crystal & system & theory & Si-Cl Wiberg bond order (bond to the leaving group) & intrinsic atomic orbital charge on the central Si [e] & intrinsic atomic orbital charge on the leaving Cl [e] & Si-F Wiberg bond order (forming bond) \\
\hline
first transition state in the aqueous cleavage of the Si-Cl bond of Si(SiH3)3-Cl (a cluster model of silicon after a halogen's etch) by HF & 3 further explicit waters, etchant at 1 mol/L, associative path; at this point: Si-F forms and H transfer & ωB97M-V/SMD//B3LYP-D4 & 0.70 & 0.26 & -0.46 & 0.10 \\